Task: estimate the r2SCAN result for double perovskite CaHe₂ZrF₆ (remark: doubtful).
Answer: me* 3.14 m0

Task: estimate the HSE06 result for Ge substituting for As (site 3 of 3) in La2Rh3NiAs4 (P-4m2) (6.25% Ge) (remark: doubtful: differences from other cells or methods may come from unequal k-meshes, smearings or other settings).
Answer: density of states N(E) averaged over approximately EF ± 0.4 eV 0.391 states/eV per atom

Task: estimate the r²SCAN-L result for the Te_Se defect (site 1 of 2) in monoclinic Sc₃SbSe₂ (C2/c, no. 15) (1 out of 12).
Answer: substitutional energy 0.96 eV

Task: estimate the HSE06 result for the Hf_Ti× defect (site 1 of 4) in trigonal HfZrTi₄N₆ (P3m1, no. 156) (simulation box of 48 atoms).
Answer: density of states N(E) averaged over approximately EF ± 0.4 eV 0.317 states/eV per atom